Compound; Case; Theory; Remark; Result
WCl6 + (CH3)3CNH2 → W((CH3)3CNH)Cl5 + HCl (protonolysis, gas phase); -; r²SCAN-D4//ωB97X-D3(BJ); the same calculation in ωB97M-V missed its lab check on activation energies; activation enthalpy at 298 K (from separated reactants, singlet path) 82.7 kJ/mol
the reaction CH3CH2OH* → CH2CH2OH* + H* on Ir(111) precovered with 1.9 hfac per nm²; 1.61 nm² cell, hfac: hexafluoroacetylacetonate; RPBE//rev-vdW-DF2; the clean surface's cell may differ in width; energy of the transition state less that on the clean surface, both relative to the gas 0.37 eV